Simulation summary

## cyclo[C(CCH3)CHCH(O)CHCH]* + O* → cyclo[C(CCH2)CHCH(O)CHCH]* + OH* on Ru(10-11)
harmonic transition-state theory on optB88-vdW//rev-vdW-DF2 results
remark: the same calculation in rev-vdW-DF2 missed its lab check on barriers
log10 k_fwd (s⁻¹ per site, unit coverages) at 200 °C: -1.4
log10 k_fwd (s⁻¹ per site, unit coverages) at 300 °C: 1.0
log10 k_fwd (s⁻¹ per site, unit coverages) at 400 °C: 2.7
log₁₀(k_−1/s⁻¹), reverse step, per site with θ = 1 for each reacting adsorbate, T = 300 °C: 3.9